Calculated properties

PbCdMn2F8 [Cmmm] by r2SCAN+U -> mean spins with what they induce (Mn) 5 μB
Mo₂VO₆ [P4₂/mnm] by r²SCAN -> mean spins with what they induce (V) 4.98 μB
LiPtTeO6 [P-31c] by r²SCAN -> mean spins with what they induce (Pt) 0.99 μB
CrGaTe₃ [Pnma] by r2SCAN+rVV10 -> mean spins with what they induce (Cr) 3 μB